Calculated properties

Task: estimate the r²SCAN+rVV10 result for the (102) facet of ordered InSb$_{0.5}$P$_{0.5}$ (#122).
Answer: specific surface energy 0.67 J m-2

Task: estimate the DFT (r2SCAN) result for the (001) facet of Hf$_{2}$LiO$_{4}$F (#63).
Answer: specific surface energy 0.52 J m-2

Task: estimate the DFT (r2SCAN) result for the (0001) facet of Cr$_{4}$Al$_{2}$O$_{9}$ (#165).
Answer: specific surface energy 1.71 J m-2

Task: estimate the DFT (r2SCAN) result for the (100) facet of caesium magnesium phosphate (CsMgPO$_{4}$) (#62).
Answer: specific surface energy 0.57 J m-2